DFT results

cubic BN (F-43m, #216), Mg at an interstitial site, uncharged by HSE06 (partly with r²SCAN force constants) + T-matrix and Boltzmann transport (remark: the same calculation in r2SCAN missed its lab check; from a small supercell, whose images affect the defect strongly) => defect concentration giving Δκ$_L$/κ$_L$,0 = −10% at 300 K 2.2e+18 cm^-3, defect concentration giving Δκ$_L$/κ$_L$,0 = −50% at 300 K 3e+19 cm^-3
gaseous Cr(CO)3(N2), name: tricarbonyl(dinitrogen)chromium by ωB97M-V//ωB97X-D3(BJ) (remark: not checked against measurements) => adiabatic electron affinity 1.34 eV
hexagonal GeO$_2$, Mg substitutional on Ge, charge +2, spin 2, about C1 symmetry, nucleus: Ge with 4 O at 1.72 to 1.82 Å, 3.42 Å from the atom with the most spin by DD-PBE0 on HSE06 geometries (remark: a lower, rearranged state exists; the ground state is unsure) => ⁷³Ge quadrupolar coupling constant -43.8 MHz, Voronoi atomic spin population ρ -0.011 electrons
the reaction Co(iPr-amd)2* → Co(iPr-amd)* + iPr-amd* on Co/Si-terminated CoSi(100) precovered with 20.5 Co per nm², 1.56 nm² cell, iPr-amd: N,N'-diisopropylacetamidinate by harmonic transition-state theory on optB88-vdW//rev-vdW-DF2 (remark: the same calculation in rev-vdW-DF2 missed its lab check on clean surfaces' barriers; only an estimate, as no saddle converged; may be too fast, as any rise to the separated fragments isn't counted) => log10 k$_f$(200 °C) in s⁻¹ 1.6, log10 k$_f$(300 °C) in s⁻¹ 3.5, log10 k$_f$(400 °C) in s⁻¹ 4.9, log10 γ at 300 °C, γ = reaction probability per gas-surface collision 0.0
α-cristobalite SiO2(101) with 4.9 single silanols per nm², reaction In-O-H* + SiH3(NiPr2) → In-O-SiH3* + HNiPr2 (next cycle's ligand exchange; following O-H* + InMe3 → O-InMe2* + CH4 and then O-InMe2* + H2O → O-InMe(OH)* + CH4 and then O-InMe(OH)* + H2O → O-In(OH)2* + CH4; the grafted In is bonded to one O and one OH of the surface), 1.63 nm² cell by HSE06-D3(BJ)//r²SCAN+rVV10 with a ωB97M-V cluster correction (remark: not checked against measurements; other bonds change too; the starting surface has a lower form) => overall reaction energy ΔE (isolated reactants → isolated products) -0.72 eV, energy of the adsorbed products relative to the separated reactants, prior to desorption -2.09 eV, energy of desorption of the volatile reaction product 1.38 eV
bare MgO(100), band of the rock of CH3 bonded to N (the 2nd highest in wavenumber of 3 such; one mode per cell) at the reacting site after the step SiMe3(NMe2) → SiMe3* + NMe2*, lateral cell size 1.4 nm² by rev-vdW-DF2 (remark: not checked against measurements; the product may have lower forms) => out-of-plane IR intensity per cell 9.1 km/mol
amorphous indium gallium oxide with an atomic In:Ga ratio of 3:1, In atom (bonded to 5 O; to 6 O without the defect; 3.60 Å from the defect) at an O vacancy holding two H (charge 0; as two H on metals; the missing O was bonded to 4 In; nearest metals In at 2.2 Å, In at 2.2 Å, In at 2.2 Å, In at 2.4 Å and In at 3.7 Å) by DFT (r2SCAN) (remark: such values missed their lab check, which had only other elements; a learned potential made the glass; the sign means little, as η is near 1) => indium-115 quadrupolar coupling C_Q 268 MHz, asymmetry parameter η of the electric field gradient tensor 0.94
amorphous TiSi2O6, reaction Si-O + NH3 → Si-NH2 + H-O of one molecule with one Si-O bond, at one 1.63 Å bond picked as typical, with the attacked Si bonded to 4 O, and the leaving O to 2 Si at an angle of 126° to the bond, at the transition state by r²SCAN+rVV10 (remark: a learned potential made the glass; other bonds change too) => magnitude of the imaginary frequency with all other glass atoms fixed 605 cm⁻¹, leaving-group distance d(Si–O_lg) at the attacked Si 2.05 Å, internuclear distance r between the attacked silicon and the nitrogen of the attacking molecule 1.84 Å, d(N_molecule–H_transferred) 1.33 Å, leaving O–transferred H separation 1.14 Å
Cl-terminated Ge(110), neutral S atom on Ge's site, 1.36 nm² slab cell by rev-vdW-DF2//r²SCAN+rVV10 (remark: r2SCAN+rVV10 missed its lab check; includes the strain of a crowded layer) => E$_{seg}$(6→surface), negative = favourable -0.67 eV, segregation energy from the 6th to the 3rd atomic layer, negative if favorable -0.62 eV, E$_{seg}$, sixth layer → top layer, with the top-site Cl released as ½ Cl$_2$ gas (negative = favourable) -0.19 eV
adsorbate-free Rh(111) surface, ordered monolayer of the amine C18H39N (R-NH2 → RNH2*, R = octadecyl) by optB88-vdW on rev-vdW-DF2 geometries (remark: this kind of calculation missed its lab check) => grafting density σ with minimum energy per molecule (σ = 4.02, 4.6 or 5.36) 4.02 molecules/nm²
H-covered AlN(0001)-2×2 with N adatoms, reaction B(C2H5)3(g) + H* → B(C2H5)2* + C2H6(g) (exchange with a surface group; the molecule's C atom bonds to the surface group's H atom, and the rest of the molecule stays on the surface) at a surface N adatom, periodic cell with a 1.00 nm² cross section by transition-state theory on r²SCAN+rVV10 (remark: not checked against measurements; a higher saddle may lie on the way) => lg(k/s⁻¹) from an intermediate at 1100 °C 9.5, lg(k/s⁻¹) from an intermediate at 1350 °C 10.2, lg(k/s⁻¹) from an intermediate at 1600 °C 10.7
reaction [MoO(OH)$_3$(H$_2$O)] + C$_5$H$_8$O$_2$ ⇌ [MoO(C$_5$H$_7$O$_2$)(OH)$_2$(H$_2$O)] + H$_2$O in aqueous solution, ligand, in any protonation state: acetylacetonate by LC-ωPBE-D3(BJ)/SMD//B3LYP-D4 with no outer waters (remark: not checked against measurements, and ωB97M-V/SMD's mean absolute error on binding constants is 9.3 log units) => log K at 25 °C 3.3
the transition state of the gas-phase protolysis W(OH)3Cl2 + H2O → W(OH)4Cl + HCl, doublet path by ωB97X-D3(BJ) (remark: a structure keeps a stray imaginary mode) => W-Cl distance (breaking bond) 2.74 Å, Mayer bond order (MBO) of the W–Cl bond being broken 0.39, H-O distance (breaking bond) 1.34 Å, Mayer bond order (MBO) of the H–O bond being broken 0.27, r_W–O (forming bond) 2.00 Å, forming-bond W-O Mayer BO 0.78
pristine (-111) facet of m-ZrO$_2$, surface Zr atom (bonded to 6 O and H; 0.9 Å below the adsorbate-free surface's top heavy atom) beside intact adsorbed SiHCl3, surface coverage 0.75 nm⁻² by HSE06 ΔSCF on r²SCAN+rVV10 geometries (remark: its lab check passed, but had no case like this; its calibration, in a metal, may not carry over; at best metastable, as a reacted form is lower; less sure for a transition metal in a compound) => E$_B$(Zr 3d5/2) (adsorbate-free surface E$_{vac}$ = 0, calibrated to one experimental line) 186.46 eV
MoSi2, step along [1-10] on the (110) surface, C11b structure, unreconstructed, one layer high, from the vicinal (3 3 -2) surface with terraces 11.7 Å wide, lowest-energy edge termination in PBEsol at midway chemical potentials, whose least coordinated atom is Si with 5 neighbours, with 1 more Si atom per period than the crystal and its terraces would have, for the Si atom with 9 neighbours within 3.13 Å by DFT-PBEsol => z − z$_{bulk}$ (z along the outward normal of the vicinal surface) 0.18 Å, mean bond strain with respect to the bulk crystal 1.2 %
a-In–Ga–Zn–O with cation ratio In:Ga:Zn = 4:1:1, O atom (bonded to 2 In and 1 Ga; 2.61 Å from the defect) at an O vacancy holding two H (charge 0; as two H on metals; the missing O was bonded to 4 In; nearest metals In at 2.1 Å, In at 2.2 Å, In at 2.3 Å, In at 2.4 Å and Ga at 3.2 Å) by LAK on r²SCAN geometries (remark: such values missed their lab check; a learned potential made the glass) => C_Q (e²qQ/h) of ¹⁷O 5.33 MHz
RuTi (Pm-3m), Ni on Ru's site by RPBE on r²SCAN geometries (remark: not checked against measurements) => Ni impurity formation energy, referenced to bulk Ni and bulk Ru 1.04 eV
Mg diffusion along the Σ19 (331)[1-10] symmetric tilt grain boundary in fcc Al by DFT (r2SCAN) (remark: this method missed its lab check; may depend on the cell's width) => magnesium interstitial or interstitialcy migration barrier in the [1-10] direction 0.97 eV, magnesium interstitial or interstitialcy migration barrier in the [11-6] direction 1.25 eV
monoclinic Ga$_2$O$_3$, Sn-H pair ($\mathrm{Sn_{Ga}}$–$\mathrm{H_{i}}$), charge 0, on the Ga site with 6 O at 1.94 to 2.07 Å, atom: Ga with 1 H at 1.70 Å and 4 O at 1.88 to 1.90 Å, 1.7 Å from the defect by DFT (r2SCAN) => Ga Bader charge q (ground state) 1.86 e, Δq$_{Bader}$(Ga) relative to the pristine bulk -0.05 e
HfF$_4$ in its bulk form (C2/c), etch reaction HfF4(s) + N2H4(g) → HfF4(N2H4)(g) by ωB97M-V//r²SCAN+rVV10 (remark: only r2SCAN+rVV10 has a lab check's verdict) => overall reaction energy per atom removed 1.66 eV
hydroxylated (-111) face of monoclinic-phase HfO$_2$ bearing 2.3 terminal and 2.3 bridging OH groups per square nanometer, C atom (in C8H24N4Ta; bonded to 3 H and N; one of 8 alike) of the adsorbed product of the step O-H* + Ta(NMe2)5 → O-Ta(NMe2)4* + HNMe2, surface coverage 0.76 nm⁻² by r²SCAN on r²SCAN+rVV10 geometries (remark: the product may have lower forms) => ground-state QTAIM charge of C 0.39 e, q$_{Bader}$(C) with the core hole (hole charge included) -0.73 e, number of electrons gained by the adsorbate on core-hole formation from Bader analysis, which overestimates the charge transfer 0.15, full span of initial-state C 1s XPS shifts within the set of like atoms (highest − lowest) 0.43 eV
amorphous indium zinc oxide with an atomic In:Zn ratio of 5:1, In atom (bonded to 5 O; to 4 O without the defect; 2.94 Å from the defect) at interstitial H (charge -1; as a hydroxyl; nearest metals In at 2.7 Å, In at 2.7 Å, In at 2.9 Å, In at 3.3 Å and In at 3.3 Å) by DFT (r2SCAN) (remark: such values missed their lab check, which had only other elements; a learned potential made the glass; metals trap two of the electrons, and in HSE06 such forms are almost never as stable as charge +1; includes a lasting rearrangement of the glass) => indium-115 quadrupolar coupling C_Q -234 MHz, asymmetry parameter η of the electric field gradient tensor 0.68
rutile TiO2 (P42/mnm), Ir on Ti's site, net spin 1 μB at charge 0 and 0 μB at charge -1 by DD-r²SCAN (remark: depends on the cell's size; the host also self-traps holes; such values missed their lab check) => vertical transition energy for radiative hole capture, initial charge state -1 1.30 eV, Franck-Condon photoionization energy for hole release from charge 0 2.58 eV
rs-ZnO with 8.33% Y and 4.17% charge-compensating vacancies on the cation sites, zero pressure, one Zn$_{42}$Y$_4$O$_{48}$ SQS by r²SCAN+rVV10 => average Bader charge per Zn atom 1.33 e, average Bader charge per Y atom 2.19 e, average Bader charge per O atom -1.34 e